When the InP (001)–Zr2Rh interface is calculated with r²SCAN, the γ_int is -0.76 J/m².